Simulation summary

Crystal & Symmetry & Theory & Resistivity times mean free path, ρλ (in the basal plane) [10⁻¹⁶ Ω m²] & Resistivity times mean free path, ρλ (along c) [10⁻¹⁶ Ω m²] \\
\hline
Al-Ag compound AlAg & R-3m & r2SCAN meta-GGA & 8.053 & 12.49 \\